formula  space group  method  result
Rb₃PaTe₄  Cmmm  r2SCAN+rVV10  electron mass (along c) 2.7 m_e
PtSn₃S₈  R3̄m  r2SCAN+rVV10  electron mass (in the ab plane) 0.45 m_e; electron mass (along c) 0.58 m_e
CsZrF5  P4/mmm  r²SCAN  electron mass (along c) 1.1 m_e
zircon-type CeSiO₄  -  r²SCAN  electron mass (in the ab plane) 38 m_e; electron mass (along c) 33 m_e
Ag₂MnSnCl₆  R3̄  r2SCAN+U+rVV10  electron mass (in the ab plane) 0.59 m_e; electron mass (along c) 2.1 m_e
HgCdGeO₄  Cmcm  r²SCAN  electron mass (along c) 0.18 m_e; electron mass (along b) 0.36 m_e; electron mass (along a) 0.37 m_e
CsKF₃  P2₁/m  r²SCAN  electron mass (at 28° from [10−1]) 20 m_e
urusovite CuAlO(AsO₄)  -  r²SCAN  electron mass (along b) 22 m_e; electron mass (normal to the ab plane) 26 m_e; electron mass (along a) 37 m_e
KHgNiCl6  C2  r2SCAN+U+rVV10  electron mass (along b) 2.3 m_e; electron mass (along a) 4.0 m_e; electron mass (normal to the ab plane) 24 m_e
Cs₂NaSc₃F₁₂  R3̄m  r²SCAN  electron mass (in the ab plane) 3.5 m_e
C₄H₆O₃S₂  P2₁/c  r2SCAN+rVV10  electron mass (along a) 6.1 m_e
Pb2US4  Pbam  r2SCAN+rVV10  electron mass (along c) 2.2 m_e; electron mass (along b) 2.2 m_e; electron mass (along a) 5.3 m_e